Within r2SCAN+rVV10, UO$_6$S (space group No. 14) is found to have a bulk modulus B of 33 GPa.

β-Li$_3$PO$_4$ was studied in r²SCAN, where its bulk modulus B equals 77 GPa.